formula & space group & theory & compression modulus [GPa] \\
\hline
AlSc$_{4}$YN$_{6}$ & P3m1, no. 156 & DFT-PBEsol & 208 \\